Calculated properties

P diffusion along the Σ9 (114)[1-10] STGB in bcc Mo was studied in r2SCAN meta-GGA (remark: this method missed its lab check), where its E_seg relative to the most stable bulk Mo site (negative = bound) equals -2.12 eV.